Within SevenNet-l3i5 (machine-learned potential), LiGaSe$_2$ (space group P$\bar{4}$m2) (Pm order with 67% unlike pairs) is found to have a total energy with respect to the R3m-ordered phase of -88.03 meV atom⁻¹.